{"formula": "aqueous-phase reaction of HF2⁻ with Si(OH)3-SiH3 (Si cluster model) that breaks the Si-Si bond", "case": "3 further explicit waters, etchant at 1 mol/L, associative path", "xc": "r2SCAN-D4/SMD//B3LYP-D4", "remark": "this method missed its lab check", "relative Gibbs energy of the pre-reactive complex (25 °C, separated reactants as zero) [kJ mol⁻¹]": 1.6, "free energy of the Si–F bond-forming transition state TS1 relative to the isolated reactants at 25 °C [kJ mol⁻¹]": 41.8, "Gibbs free energy of the intermediate (adduct) relative to the separated reactants at 25 °C [kJ mol⁻¹]": 24.5, "Gibbs free energy of TS2 (Si–Si cleavage and H transfer) relative to the separated reactants at 25 °C [kJ mol⁻¹]": 48.0, "relative free energy of the product complex (PC) at 25 °C, with the sum of the isolated reactants set to zero [kJ mol⁻¹]": -123.4}
{"formula": "aqueous cleavage of the Si-O bond of Si(CH2SiH3)(OH)2-OSiH3 (a cluster model of a low-k film or a silane's monolayer) by water", "case": "3 further explicit waters, in pure water, associative path", "xc": "PBE0-D3(BJ)/SMD//B3LYP-D4", "remark": "this method missed its lab check", "relative Gibbs energy of the pre-reactive complex (25 °C, separated reactants as zero) [kJ mol⁻¹]": 8.4, "Gibbs free energy of the intermediate (adduct) relative to the separated reactants at 25 °C [kJ mol⁻¹]": 96.1, "relative free energy of the product complex (PC) at 25 °C, with the sum of the isolated reactants set to zero [kJ mol⁻¹]": 21.9}
{"formula": "B-O bond cleavage in B(OH)2-OSi(OH)3 (a borosilicate glass cluster model) by HF with H3O⁺ in aqueous solution", "case": "3 further explicit waters, etchant at 1 mol/L, its parts already together, associative path", "xc": "PBE0-D3(BJ)/SMD//B3LYP-D4", "remark": "this method missed its lab check", "relative Gibbs energy of the pre-reactive complex (25 °C, separated reactants as zero) [kJ mol⁻¹]": 19.5, "free energy of TS1 (B–F formation with H transfer) relative to the isolated reactants at 25 °C [kJ mol⁻¹]": 45.9, "Gibbs energy change from the separated reactants to the first intermediate (adduct) at 25 °C [kJ mol⁻¹]": 14.9, "Gibbs free energy of the second intermediate (adduct) relative to the separated reactants at 25 °C [kJ mol⁻¹]": 4.5, "free energy of TS3 with respect to the isolated reactants at 25 °C for B–O bond cleavage with 2 hydrogen transfers [kJ mol⁻¹]": 46.6, "relative free energy of the product complex (PC) at 25 °C, with the sum of the isolated reactants set to zero [kJ mol⁻¹]": 24.3}
{"formula": "oxidation of the Ga–P bond in the GaP cluster model Ga(OH)2(H2O)-PH2 by H2O2 in aqueous solution", "case": "3 further explicit waters, etchant at 1 mol/L, multistep oxidation", "xc": "LC-ωPBE-D3(BJ)/SMD//B3LYP-D4", "remark": "this method missed its lab check; includes the metal's uptake of water; the metal may hold too few waters", "relative Gibbs energy of the pre-reactive complex (25 °C, separated reactants as zero) [kJ mol⁻¹]": -6.8, "Gibbs energy of the first transition state relative to the separated reactants (P-O forms, O-O breaks and 2 H transfers, 25 °C) [kJ/mol]": 132.0, "Gibbs energy of the first intermediate relative to the separated reactants (with the bond whole and no new group other than water on the metal after the oxidant has split, 25 °C) [kJ/mol]": -332.4, "G(TS2) − ΣG(isolated reactants) for the Ga–O bond-forming step at 25 °C [kJ mol⁻¹]": -309.4, "Gibbs energy of the second intermediate relative to the separated reactants (with the bond whole and a new group other than water on the metal after the oxidant has split, 25 °C) [kJ/mol]": -318.8, "relative free energy of the product complex (PC) at 25 °C, with the sum of the isolated reactants set to zero [kJ mol⁻¹]": -343.5}
{"formula": "aqueous-phase reaction of NH2O⁻ with Si(OH)3-SiH3 (Si cluster model) that breaks the Si-Si bond", "case": "3 further explicit waters, etchant at 1 mol/L, associative path", "xc": "ωB97M-V/SMD//B3LYP-D4", "remark": "this method missed its lab check", "relative Gibbs energy of the pre-reactive complex (25 °C, separated reactants as zero) [kJ mol⁻¹]": -30.8, "free energy of the Si–O bond-forming transition state TS1 relative to the isolated reactants at 25 °C [kJ mol⁻¹]": 5.8, "Gibbs energy change from the separated reactants to the first intermediate (adduct) at 25 °C [kJ mol⁻¹]": -5.1, "Gibbs energy change from the separated reactants to transition state 2 (Si–Si bond scission) at 25 °C [kJ mol⁻¹]": 8.5, "Gibbs free energy change at 25 °C from the separated reactants to the second intermediate, with the bond broken and a new group bonded to the central atom [kJ mol⁻¹]": -22.4, "Gibbs free energy change at 25 °C from the isolated reactants to the third transition state (transfer of hydrogen) [kJ mol⁻¹]": -20.1}
{"formula": "aqueous cleavage of the B-N bond of B(NH2)(OH)-NHB(NH2)2 (a cluster model of boron nitride) by F⁻", "case": "3 further explicit waters, etchant at 1 mol/L, associative path", "xc": "ωB97M-V/C-PCM//B3LYP-D4", "remark": "this method missed its lab check", "relative Gibbs energy of the pre-reactive complex (25 °C, separated reactants as zero) [kJ mol⁻¹]": 31.6, "free energy of the B–F bond-forming transition state TS1 relative to the isolated reactants at 25 °C [kJ mol⁻¹]": 88.5, "Gibbs energy change from the separated reactants to the first intermediate (adduct) at 25 °C [kJ mol⁻¹]": 65.7, "ΔG‡(TS2, H transfer) measured from the separated reactants at 25 °C [kJ mol⁻¹]": 88.4, "Gibbs free energy of the second intermediate (adduct) relative to the separated reactants at 25 °C [kJ mol⁻¹]": 88.8, "ΔG‡ for B-N bond cleavage via TS3 measured from the separated reactants at 25 °C [kJ mol⁻¹]": 91.4}
{"formula": "the aqueous cleavage of the Si-N bond of Si(NHSiH3)2F-NHSiH3 (a cluster model of silicon nitride) by OH⁻", "case": "3 further explicit waters, etchant at 1 mol/L, associative path", "xc": "LC-ωPBE-D3(BJ)/SMD//B3LYP-D4", "remark": "this method missed its lab check", "relative Gibbs energy of the pre-reactive complex (25 °C, separated reactants as zero) [kJ mol⁻¹]": 35.2, "free energy of TS1 (Si–O formation with H transfer) relative to the isolated reactants at 25 °C [kJ mol⁻¹]": 59.2, "Gibbs energy change from the separated reactants to the first intermediate (adduct) at 25 °C [kJ mol⁻¹]": -9.3, "Gibbs free energy of the second intermediate (adduct) relative to the separated reactants at 25 °C [kJ mol⁻¹]": 26.4, "Gibbs free energy of TS3 (Si-N bond cleavage and H transfer) relative to the separated reactants at 25 °C [kJ mol⁻¹]": 28.3, "relative free energy of the product complex (PC) at 25 °C, with the sum of the isolated reactants set to zero [kJ mol⁻¹]": -27.8}
{"formula": "rupture of the Si–N linkage upon H2F3⁻ attack on Si(NH2)3–NH2 (a molecular model of silicon nitride) in aqueous media", "case": "3 further explicit waters, etchant at 1 mol/L, associative path", "xc": "LC-ωPBE-D3(BJ)/SMD//B3LYP-D4", "remark": "this method missed its lab check", "relative Gibbs energy of the pre-reactive complex (25 °C, separated reactants as zero) [kJ mol⁻¹]": -8.3, "free energy of the Si–F bond-forming transition state TS1 relative to the isolated reactants at 25 °C [kJ mol⁻¹]": 10.3, "Gibbs free energy of the intermediate (adduct) relative to the separated reactants at 25 °C [kJ mol⁻¹]": -42.8, "Gibbs free energy of TS2 (Si–N bond cleavage with H transfer) relative to the separated reactants at 25 °C [kJ mol⁻¹]": -15.1, "relative free energy of the product complex (PC) at 25 °C, with the sum of the isolated reactants set to zero [kJ mol⁻¹]": -84.6}
{"formula": "aqueous-phase hydrolysis of the Si-N linkage by H3O⁺ in the Si(CH3)(NH2)2-NHSiH3 cluster representing SiCN", "case": "3 further explicit waters, etchant at 1 mol/L, associative path", "xc": "ωB97M-V/SMD//B3LYP-D4", "remark": "this method missed its lab check", "relative Gibbs energy of the pre-reactive complex (25 °C, separated reactants as zero) [kJ mol⁻¹]": -20.2, "free energy of the Si–O bond-forming transition state TS1 relative to the isolated reactants at 25 °C [kJ mol⁻¹]": -6.3, "Gibbs energy change from the separated reactants to the first intermediate (adduct) at 25 °C [kJ mol⁻¹]": -18.5, "Gibbs free energy of the second intermediate (adduct) relative to the separated reactants at 25 °C [kJ mol⁻¹]": -5.2, "Gibbs free energy change at 25 °C from the isolated reactants to the third transition state (transfer of hydrogen) [kJ mol⁻¹]": 7.5, "Gibbs free energy change for forming the third intermediate (adduct) from the isolated reactants at 25 °C [kJ mol⁻¹]": -47.3}
{"formula": "Si-Si bond oxidation by peracetic acid in water (Si cluster model SiH(SiH3)2-SiH3)", "case": "3 further explicit waters, etchant at 1 mol/L, one-step oxidation", "xc": "DLPNO-CCSD(T)/CBS//B3LYP-D4 plus ωB97M-V/SMD solvation", "remark": "this method missed its lab check", "relative Gibbs energy of the pre-reactive complex (25 °C, separated reactants as zero) [kJ mol⁻¹]": 24.2, "Gibbs energy of the transition state relative to the separated reactants (2 Si-O bonds form, Si-Si breaks, O-O breaks and 2 H transfers, 25 °C) [kJ/mol]": 110.8, "relative free energy of the product complex (PC) at 25 °C, with the sum of the isolated reactants set to zero [kJ mol⁻¹]": -457.4}
{"formula": "aqueous cleavage of the Si-O bond of Si(OPO(OH)2)(OSiH3)2-OSiH3 (a cluster model of SiO2) by H3PO4", "case": "3 further explicit waters, etchant at 1 mol/L, associative path", "xc": "r2SCAN-D4/SMD//B3LYP-D4", "remark": "this method missed its lab check", "relative Gibbs energy of the pre-reactive complex (25 °C, separated reactants as zero) [kJ mol⁻¹]": -20.4, "Gibbs energy change from the separated reactants to the first intermediate (adduct) at 25 °C [kJ mol⁻¹]": 10.3, "Gibbs free energy of the second intermediate (adduct) relative to the separated reactants at 25 °C [kJ mol⁻¹]": 25.4, "Gibbs free energy change for forming the third intermediate (adduct) from the isolated reactants at 25 °C [kJ mol⁻¹]": 19.8, "ΔG‡ for Si-O bond cleavage via TS3 measured from the separated reactants at 25 °C [kJ mol⁻¹]": 29.4, "relative free energy of the product complex (PC) at 25 °C, with the sum of the isolated reactants set to zero [kJ mol⁻¹]": -7.5}
{"formula": "acid attack by H3O⁺ on the phosphosilicate glass (PSG) model cluster Si(OH)3-OPO(OH)2 in water with hydrolysis of the Si–O bond", "case": "3 further explicit waters, etchant at 1 mol/L, associative path", "xc": "r2SCAN-D4/SMD//B3LYP-D4", "remark": "this method missed its lab check; probably too high, as the hydronium must stay beside the bond", "relative Gibbs energy of the pre-reactive complex (25 °C, separated reactants as zero) [kJ mol⁻¹]": -0.3, "Gibbs energy change from the separated reactants to the first intermediate (adduct) at 25 °C [kJ mol⁻¹]": 32.4, "Gibbs free energy of the second intermediate (adduct) relative to the separated reactants at 25 °C [kJ mol⁻¹]": 42.9, "relative free energy of the product complex (PC) at 25 °C, with the sum of the isolated reactants set to zero [kJ mol⁻¹]": 4.8}
{"formula": "the aqueous cleavage of the Ge-Ge bond of Ge(GeH3)3-GeH3 (a cluster model of germanium) by F⁻", "case": "3 further explicit waters, etchant at 1 mol/L, direct path with no adduct", "xc": "ωB97M-V/C-PCM//B3LYP-D4", "remark": "this method missed its lab check", "relative Gibbs energy of the pre-reactive complex (25 °C, separated reactants as zero) [kJ mol⁻¹]": 50.0, "ΔG(separated reactants → intermediate) at 25 °C, with the bond cleaved and a new substituent on the central atom [kJ mol⁻¹]": 140.5, "Gibbs free energy ΔG at 25 °C of the second transition state, in which the Ge–O bond forms and hydrogen is transferred, referenced to infinitely separated reactants [kJ mol⁻¹]": 164.6, "relative free energy of the product complex (PC) at 25 °C, with the sum of the isolated reactants set to zero [kJ mol⁻¹]": 82.4}
{"formula": "Si-N bond scission by aqueous H2SO4 in Si(NHSiH3)3-NH2 (a model cluster for Si3N4)", "case": "3 further explicit waters, etchant at 1 mol/L, its parts already together, associative path", "xc": "r2SCAN-D4/SMD//B3LYP-D4", "remark": "this method missed its lab check", "relative Gibbs energy of the pre-reactive complex (25 °C, separated reactants as zero) [kJ mol⁻¹]": -32.5, "Gibbs energy change from the separated reactants to the first intermediate (adduct) at 25 °C [kJ mol⁻¹]": -12.9, "ΔG(separated reactants → TS2) at 25 °C with 2 H transfers in TS2 [kJ mol⁻¹]": -8.8, "Gibbs free energy of the second intermediate (adduct) relative to the separated reactants at 25 °C [kJ mol⁻¹]": -36.5, "ΔG‡ for Si-N bond cleavage via TS3 measured from the separated reactants at 25 °C [kJ mol⁻¹]": -12.2, "relative free energy of the product complex (PC) at 25 °C, with the sum of the isolated reactants set to zero [kJ mol⁻¹]": -87.9}
{"formula": "wet-etch step in which HCl in water breaks the Ge-Te bond of the GeTe cluster model GeH2(OH)-TeGeH3", "case": "3 further explicit waters, etchant at 1 mol/L, its parts already together, direct path with no adduct", "xc": "ωB97M-V/SMD//B3LYP-D4", "remark": "this method missed its lab check", "relative Gibbs energy of the pre-reactive complex (25 °C, separated reactants as zero) [kJ mol⁻¹]": 11.4, "relative free energy of the TS (Ge-Cl formation and Ge-Te cleavage, separated reactants = 0, 25 °C) [kJ mol⁻¹]": 56.4, "relative free energy of the product complex (PC) at 25 °C, with the sum of the isolated reactants set to zero [kJ mol⁻¹]": 30.5}
{"formula": "attack by H2O2, with retention of its O–O bond, that ruptures the In–O bond of an In(OH)F(H2O)-OIn(OH)2(H2O) cluster representing In2O3 in aqueous medium", "case": "3 further explicit waters, etchant at 1 mol/L, a path on which the metal first binds the new group", "xc": "ωB97M-V/SMD//B3LYP-D4", "remark": "this method missed its lab check; includes the metal's uptake of water; the metal may hold too few waters; forms with a further bridge, which can be much lower, were left out", "relative Gibbs energy of the pre-reactive complex (25 °C, separated reactants as zero) [kJ mol⁻¹]": -42.8, "free energy of the In–O bond-forming transition state TS1 relative to the isolated reactants at 25 °C [kJ mol⁻¹]": -11.3, "free-energy difference at 25 °C (first intermediate, with the bond intact and a non-water entering group attached to the metal, minus separated reactants) [kJ mol⁻¹]": -35.8, "relative Gibbs energy ΔG of INT2 (bond uncleaved, incoming non-water group bound to the metal, 25 °C, separated reactants as zero) [kJ mol⁻¹]": -49.0, "Gibbs free energy of TS3 (In-O bond cleavage and H transfer) relative to the separated reactants at 25 °C [kJ mol⁻¹]": 4.3, "relative free energy of the product complex (PC) at 25 °C, with the sum of the isolated reactants set to zero [kJ mol⁻¹]": -20.3}
{"formula": "Ge–Ge bond cleavage by water in the Ge cluster model GeH2(GeH3)-GeH3 in the aqueous phase", "case": "3 further explicit waters, in pure water, direct path with no adduct", "xc": "r2SCAN-D4/SMD//B3LYP-D4", "remark": "this method missed its lab check", "relative Gibbs energy of the pre-reactive complex (25 °C, separated reactants as zero) [kJ mol⁻¹]": 20.4, "ΔG(separated reactants → intermediate) at 25 °C, with the bond cleaved and a new substituent on the central atom [kJ mol⁻¹]": 148.3, "relative free energy of the product complex (PC) at 25 °C, with the sum of the isolated reactants set to zero [kJ mol⁻¹]": 39.4}
{"formula": "the aqueous cleavage of the Si-C bond of Si(CH2SiH3)F2-CH2SiH3 (a cluster model of SiC or SiCO) by OH⁻", "case": "3 further explicit waters, etchant at 1 mol/L, associative path", "xc": "ωB97M-V/SMD//B3LYP-D4", "remark": "this method missed its lab check", "relative Gibbs energy of the pre-reactive complex (25 °C, separated reactants as zero) [kJ mol⁻¹]": 30.0, "free energy of TS1 (Si–O formation with H transfer) relative to the isolated reactants at 25 °C [kJ mol⁻¹]": 41.2, "Gibbs free energy of the intermediate (adduct) relative to the separated reactants at 25 °C [kJ mol⁻¹]": -25.8, "ΔG‡(TS2) with respect to the separated reactants for Si–C scission with H transfer at 25 °C [kJ mol⁻¹]": 95.4, "relative free energy of the product complex (PC) at 25 °C, with the sum of the isolated reactants set to zero [kJ mol⁻¹]": -105.4}
{"formula": "aqueous Si–N bond cleavage in Si(NH2)F2-N(SiH3)2 (Si3N4 cluster model) by H2O with the assistance of H3PO4", "case": "3 further explicit waters, etchant at 1 mol/L, associative path", "xc": "PBE0-D3(BJ)/SMD//B3LYP-D4", "remark": "this method missed its lab check", "relative Gibbs energy of the pre-reactive complex (25 °C, separated reactants as zero) [kJ mol⁻¹]": 34.3, "Gibbs energy change from the separated reactants to the first intermediate (adduct) at 25 °C [kJ mol⁻¹]": 5.8, "Gibbs free energy of the second intermediate (adduct) relative to the separated reactants at 25 °C [kJ mol⁻¹]": -17.1, "G(TS3, Si-O forming) − G(separated reactants) at 25 °C [kJ mol⁻¹]": 7.7, "Gibbs free energy change for forming the third intermediate (adduct) from the isolated reactants at 25 °C [kJ mol⁻¹]": -20.9, "free-energy change at 25 °C on going from the separated reactants to the fourth transition state (in which Si–O breaks and H is transferred) [kJ mol⁻¹]": 4.0}
{"formula": "wet-etch step in which HF in water breaks the Si-N bond of the SiCN cluster model Si(NH2)3-NHSi(CH3)3", "case": "3 further explicit waters, etchant at 1 mol/L, associative path", "xc": "PBE0-D3(BJ)/SMD//B3LYP-D4", "remark": "this method missed its lab check", "relative Gibbs energy of the pre-reactive complex (25 °C, separated reactants as zero) [kJ mol⁻¹]": -14.1, "free energy of the Si–F bond-forming transition state TS1 relative to the isolated reactants at 25 °C [kJ mol⁻¹]": 10.0, "Gibbs energy change from the separated reactants to the first intermediate (adduct) at 25 °C [kJ mol⁻¹]": -47.0, "Gibbs free energy of the second intermediate (adduct) relative to the separated reactants at 25 °C [kJ mol⁻¹]": -13.7, "Gibbs free energy change at 25 °C from the isolated reactants to the third transition state (transfer of hydrogen) [kJ mol⁻¹]": 0.5, "Gibbs free energy change for forming the third intermediate (adduct) from the isolated reactants at 25 °C [kJ mol⁻¹]": -19.4}
{"formula": "aqueous cleavage of the Si-O bond of Si(OSiH3)2(SiH3)-OSiH3 (a cluster model of silicon's native oxide) by acid hydrolysis with H3O⁺", "case": "3 further explicit waters, etchant at 1 mol/L, associative path", "xc": "ωB97M-V/C-PCM//B3LYP-D4", "remark": "this method missed its lab check; probably too high, as the hydronium must stay beside the bond", "relative Gibbs energy of the pre-reactive complex (25 °C, separated reactants as zero) [kJ mol⁻¹]": 50.2, "Gibbs free energy of the intermediate (adduct) relative to the separated reactants at 25 °C [kJ mol⁻¹]": 94.5, "Gibbs free energy of TS2 (Si–O bond cleavage with H transfer) relative to the separated reactants at 25 °C [kJ mol⁻¹]": 97.2, "relative free energy of the product complex (PC) at 25 °C, with the sum of the isolated reactants set to zero [kJ mol⁻¹]": 67.7}
{"formula": "hydrolysis of Si(NHSiH3)(OSiH3)(OH)-NHSiH3 (a SiON cluster model) at the Si-N bond by liquid water", "case": "3 further explicit waters, in pure water, associative path", "xc": "ωB97M-V/SMD//B3LYP-D4", "remark": "this method missed its lab check", "relative Gibbs energy of the pre-reactive complex (25 °C, separated reactants as zero) [kJ mol⁻¹]": 17.3, "Gibbs energy change from the separated reactants to the first intermediate (adduct) at 25 °C [kJ mol⁻¹]": 86.7, "Gibbs free energy of the second intermediate (adduct) relative to the separated reactants at 25 °C [kJ mol⁻¹]": 24.7, "relative free energy of the product complex (PC) at 25 °C, with the sum of the isolated reactants set to zero [kJ mol⁻¹]": -11.4}
{"formula": "the aqueous cleavage of the Si-N bond of SiH(NH2)2-NHSiH3 (a cluster model of hydrogen-rich nitride or polysilazane) by water", "case": "3 further explicit waters, in pure water, associative path", "xc": "ωB97M-V/C-PCM//B3LYP-D4", "remark": "this method missed its lab check", "relative Gibbs energy of the pre-reactive complex (25 °C, separated reactants as zero) [kJ mol⁻¹]": 22.6, "free energy of the Si–O bond-forming transition state TS1 relative to the isolated reactants at 25 °C [kJ mol⁻¹]": 78.2, "Gibbs energy change from the separated reactants to the first intermediate (adduct) at 25 °C [kJ mol⁻¹]": -7.6, "ΔG‡(TS2, H transfer) measured from the separated reactants at 25 °C [kJ mol⁻¹]": 31.7, "Gibbs free energy of the second intermediate (adduct) relative to the separated reactants at 25 °C [kJ mol⁻¹]": 29.2, "Gibbs free energy change for forming the third intermediate (adduct) from the isolated reactants at 25 °C [kJ mol⁻¹]": 22.5}
{"formula": "solution-phase Si–F scission by H3PO4 (halogen-etched silicon model cluster Si(SiH3)3–F, water as solvent)", "case": "3 further explicit waters, etchant at 1 mol/L, associative path", "xc": "r2SCAN-D4/SMD//B3LYP-D4", "remark": "this method missed its lab check", "relative Gibbs energy of the pre-reactive complex (25 °C, separated reactants as zero) [kJ mol⁻¹]": 25.9, "Gibbs free energy of the intermediate (adduct) relative to the separated reactants at 25 °C [kJ mol⁻¹]": 50.8, "Gibbs free energy of TS2 (Si–F bond cleavage with H transfer) relative to the separated reactants at 25 °C [kJ mol⁻¹]": 64.2, "relative free energy of the product complex (PC) at 25 °C, with the sum of the isolated reactants set to zero [kJ mol⁻¹]": 19.3}